DFT results

According to DFT-r2SCAN, La5Sn3As (space group P63/mcm) has a plasma frequency of 0.53 eV, a rms Fermi velocity of 2.03 ×10⁵ m/s, a resistivity times mean free path of 376 ×10⁻¹⁶ Ω m², a lowest plasma frequency of 0.46 eV, a highest plasma frequency of 0.64 eV and a resistivity times mean free path along best axis of 275 ×10⁻¹⁶ Ω m². At the DFT-r2SCAN level, HfZnGe (space group P4/nmm) shows a plasma frequency of 3.67 eV, a rms Fermi velocity of 4.59 ×10⁵ m/s, a resistivity times mean free path of 18.9 ×10⁻¹⁶ Ω m², a lowest plasma frequency of 3.15 eV, a highest plasma frequency of 4.53 eV and a resistivity times mean free path along best axis of 12.9 ×10⁻¹⁶ Ω m².